DFT results

Formula	Case	Method	Remark	Initial-state oxygen 1s core-electron binding energy minus its mean value in the film without defects [eV]	O 1s binding energy shift in the initial-state approximation, relative to the same atom without the defect [eV]
amorphous InGaZnO4 (cooled at 3 K/ps)	O atom (bonded to 1 In and 2 Ga; 2.52 Å from the defect) at interstitial H (charge -1; as H on metal; nearest metals Zn at 1.8 Å, In at 2.0 Å, In at 2.4 Å, Ga at 2.7 Å and Ga at 2.7 Å)	DFT (r2SCAN)	not checked against measurements; a learned potential made the glass; usually not the lowest form at this charge; without the cell's charged background, about 0.2 eV higher per unit of positive charge; with the core hole its sign may differ	0.02	-0.20